Within binary-encounter-Bethe (BEB) theory on Hartree-Fock orbitals with an ωB97M-V threshold, gaseous RhO2 (name: rhodium dioxide) (remark: not checked against measurements; its ionization threshold is unsure; Hartree-Fock's electronic state may differ from DFT's) is found to have a peak electron-impact TICS of 6.86 Å² and an E(σ_max) for electron-impact ionization of 98 eV.

gaseous NH2F (name: fluoroamine) was studied in ωB97M-V without VV10//ωB97X-D3(BJ), where its electric dipole moment equals 2.27 D and its α_iso (static, electronic) equals 2.20 Å^3.

F on C's site next to a vacancy of Si in 4H-SiC (P63mc) (4H polytype, charge -1, on the Si site with 4 C at 1.88 to 1.89 Å and the C site with 4 Si at 1.88 to 1.90 Å, atom: Si with 3 C at 1.83 to 1.84 Å and 1 F at 1.91 Å, 1.9 Å from the defect) was studied in HSE06 ΔSCF on r2SCAN geometries (remark: such values missed their lab check; the frozen core may make Si's shifts 10 to 20% too large), where its Si 2p BE shift referenced to the same crystallographic site in the pristine host equals 1.07 eV and its Si 2p core-level binding energy shift relative to the average over Si sites in the perfect crystal equals 1.05 eV.

Within BEEF-vdW on rev-vdW-DF2 geometries, an ordered monolayer of the thiol C12H10S (R-SH → RS* + H*, R = biphenyl-4-yl, H* on a surface anion) on bare monoclinic WO3(001) (remark: not checked against measurements; a small difference, which magnifies errors; at one density or more, protons moved, so the layer isn't quite the equation's product) is found to have a reaction energy per additional molecule as coverage goes from 1.84 to 3.69 nm⁻² (negative if favourable) of -1.0 eV.

CFBr₃ → CBr₃ + F (gas phase) was studied in CCSD(T)//ωB97X-D3(BJ) (remark: not checked against measurements), where its bond dissociation energy D_0 equals 4.40 eV.

Cl on N's site in free-standing monolayer h-BN was studied in r2SCAN+rVV10 (remark: a further charge may be stable), where its lowest-energy charge state for a mid-gap Fermi level equals 0.00 e.

Within transition-state theory on optB88-vdW//r2SCAN+rVV10, the reaction O-H* + SiHCl3 → O-SiCl3* + H2 on OH-terminated amorphous Al₂O₃ (7.2 OH nm⁻²) (surface cell area 1.11 nm², p = 10 Pa) (remark: r2SCAN+rVV10 missed its lab check on sticking probabilities; a higher saddle may lie on the way; includes a surface proton's move; one patch of a glass that a learned potential made; other bonds change too; the slab has a lower form; with estimated vibrations) is found to have a log10 of the rate constant from the adsorbed state in s⁻¹ at 250 °C of 7.4.

The reaction Si-OH + NH3 → Si-NH2 + H2O of one molecule with one Si-OH bond in amorphous SiO₂ (OH/Si = 1/6, modeled as Si₃₆O₇₅H₆) (attack on the Si of one SiO4 unit, at a 1.62 Å bond selected for a low-lying product, leaving O attached to 1 H and 1 Si at an angle of 114°) was studied in rev-vdW-DF2 on r2SCAN+rVV10 geometries (remark: the same calculation in r2SCAN+rVV10 missed its lab check on reaction energies; the glass is a bond-switching model), where its reaction energy E_rxn (w.r.t. the isolated molecule and bare glass, by-product outgassed, negative if downhill) equals 0.35 eV.

An H atom (neighbours In at 1.83 Å (which has 5 O), In at 2.09 Å (3 O); nearest O at 2.43 and 2.53 Å) at an O vacancy holding one H (charge -1; as H on metal; the missing O was bonded to 3 In; nearest metals In at 1.4 Å, In at 2.1 Å, In at 2.3 Å, Zn at 2.9 Å and Zn at 3.3 Å) in amorphous In-Ga-Zn oxide (In:Ga:Zn = 4:2:3) was studied in HSE06 on r2SCAN geometries (remark: such values missed their lab check, which had only other elements; a learned potential made the glass; it may ionize in a larger cell; metals trap two of the electrons, and in HSE06 such forms are almost never as stable as charge +1), where its ²H quadrupole coupling constant C_Q equals 0.052 MHz and its EFG asymmetry parameter η equals 0.22.

A Ga atom (neighbours O at 1.84, 1.86, 1.99, 2.01 and 2.11 Å; nearest metal Ga at 2.83 Å; 3.4 Å from the defect) at interstitial H (charge +1; as a hydroxyl; nearest metals Ga at 2.4 Å, Ga at 2.6 Å, Ga at 2.6 Å, Ga at 2.8 Å and Ga at 3.4 Å) in a-Ga-Zn-O (cation ratio Ga:Zn = 5:1) was studied in LAK ΔSCF on r2SCAN geometries (remark: not checked against measurements; a learned potential made the glass; includes a lasting rearrangement of the glass; without the cell's charged background, about 0.2 eV higher per unit of positive charge), where its EB(Ga 2p) − ⟨EB(Ga 2p, defect-free film)⟩ equals 0.00 eV.

The reaction Mo(NtBu)2(NMe2)2 → C12H29MoN4* + H* (by C-H scission, with the H going to the surface's N; Mo(NtBu)2(NMe2)2 = bis(tert-butylimido)bis(dimethylamido)molybdenum) on TiN(100) (clean surface) (in-plane cell area 1.78 nm²) was studied in r2SCAN+rVV10 (remark: other bonds change too; the product is barely a minimum), where its H–N bond length of the newly formed bond in the product equals 1.06 Å.

Si–Si bond cleavage by aqueous HF₂⁻ at the (100)-like SiF₂-Si edge site of the H-terminated Si10 cage cluster (3 extra explicit H2O, [etchant] = 1 M, associative pathway) was studied in r2SCAN-D4/SMD//B3LYP-D4 (remark: this method missed its lab check; rough, as its top isn't a saddle), where its free energy of activation ΔG_act (25 °C, max. rise from reactants or any prior minimum) equals 40.7 kJ/mol and its log10 of the Eyring rate constant per bond (s⁻¹) at 25 °C and 1 M etchant equals 5.7.